{"compound": "ordered Si1.5Ge0.5C", "space_group": "P3m1", "method": "r2SCAN+rVV10", "mean density of states in a window of roughly ±0.4 eV centred on EF [states/eV per atom]": 0.200}
{"compound": "MnFePtNi", "space_group": "Pmmm", "method": "DFT-LDA", "mean density of states in a window of roughly ±0.4 eV centred on EF [states/eV per atom]": 1.122, "highest spin magnetic moment among all atomic sites [Bohr magnetons]": 2.693}
{"compound": "ordered W0.25Mo0.75N", "space_group": "P63mc", "method": "r2SCAN+SOC", "mean density of states in a window of roughly ±0.4 eV centred on EF [states/eV per atom]": 0.369}
{"compound": "Co7NiSi8", "space_group": "R3", "method": "rSCAN", "mean density of states in a window of roughly ±0.4 eV centred on EF [states/eV per atom]": 0.286}